When a free-standing (001) film of 2 cation layers cut from monoclinic (P21/c) HfO2 (bare) is calculated with PBEsol on r2SCAN+rVV10 geometries (remark: not checked against measurements; it may have no barrier to the lower form; only metastable), the surface energy γ (mean of both faces) is 1.9 J m⁻², the ΔE vs. bulk monoclinic (P21/c) is 1567.1 meV per cation and the absolute electrostatic potential energy difference between the vacuum regions on either side of the slab is 0.05 eV.
We ran r2SCAN on r2SCAN+rVV10 geometries on a free-standing (110) slab of monoclinic (P21/c) Hf0.5Zr0.5O2 with 7 cation layers (interleaved Hf and Zr atomic planes, adsorbate-free) (remark: not checked against measurements) and found that its surface energy γ (mean of both faces) is 1.7 J m⁻², its ΔE vs. bulk monoclinic (P21/c) is 592.5 meV per cation, its total energy of the corresponding bulk phase relative to the bulk m-phase (P21/c) is 0.3 meV per cation and its absolute electrostatic potential energy difference between the vacuum regions on either side of the slab is 0.14 eV.
When an isolated slab with 3 metal-atom layers built from bulk ferroelectric Pca21 ZrO2 in the (010) orientation (polar axis ∥ c, adsorbate-free) is calculated with LDA on r2SCAN+rVV10 geometries (remark: not checked against measurements; it may have no barrier to the lower form; only metastable), the surface energy γ (mean of both faces) is 2.2 J m⁻², the ΔE vs. bulk monoclinic (P21/c) is 1289.2 meV per cation and the absolute electrostatic potential energy difference between the vacuum regions on either side of the slab is 0.30 eV.
We ran rev-vdW-DF2 on the (001) face of VAl3 (I4/mmm, no. 139) (outer planes as cut: Al2/AlV/Al2/AlV at depths of 0.0/2.1/4.1/6.2 Å, axes: 3.8 × 3.8 × 8.3 Å) (remark: not checked against measurements) and found that its surface energy γ (at mid-range chemical potentials) is 1.9 J m⁻², its surface energy γ (Al-poor limit) is 2.1 J m⁻² and its surface energy γ (Al-rich limit) is 1.7 J m⁻².